We ran r2SCAN on orthorhombic TaCoP (space group Pnma) and found that its upper bound on the magnetic energy product calculated self-consistently with r²SCAN is 11 kJ/m³ and its r2SCAN saturation magnetization μ_0M_s is 0.23 T.